Calculated properties

When Hf₂N (I4₁/amd) (uniaxial [110] strain of +0.8%) is calculated with PBEsol, the volume per atom is 15 Å3/atom.

We ran HSE06 on Ta₃PdIr₂ (P4/mmm) and found that its volume per atom is 16 Å3/atom.

We ran HSE12s on Nb₃MoAl₂C₂ (P3m1) and found that its volume per atom is 14 Å3/atom.

When Fe2V2O7 (C2/c) is calculated with PET-OMat-S (machine-learned potential), the volume per atom is 14 Å3/atom.

When YV₂O₆ (P3̄1m) is calculated with r²SCAN, the volume per atom is 12 Å3/atom.

We ran r²SCAN on Ti₆ZnGa (Pm3̄) ((001) plane strained biaxially by +4.5%) and found that its volume per atom is 17 Å3/atom.

We ran MACE-MPA-0 (machine-learned potential) on Sc2GeSe (P3m1) and found that its volume per atom is 21 Å3/atom.

We ran PBEsol on Hg₄Mg₂SeTe₅ (Cm) and found that its volume per atom is 33 Å3/atom.